1. trigonal WTaSe3Te (space group P3m1, no. 156), neutral point defect Se_Ta (next to 6 Se), 36-atom cell: rVV10 (remark: doubtful: the cell may not be fully relaxed) DOS within ~0.4 eV of EF 0.325 states/eV per atom
2. rhombohedral Zn3Pd2 (space group R-3m, no. 166): HSE06 hybrid DFT (remark: doubtful) DOS within ~0.4 eV of EF 0.180 states/eV per atom
3. (10-11)-oriented trigonal Bi2Hg surface (space group P-3m1, no. 164), 9.4 Å film: v2-sregTM DOS within ~0.2 eV of EF 0.316 states/eV per atom
4. tetragonal SnAu3Pd4 (space group I4/mmm, no. 139): rev-vdW-DF2 (remark: doubtful: it includes the strain energy of another functional's geometry) ΔHf -0.2 eV atom⁻¹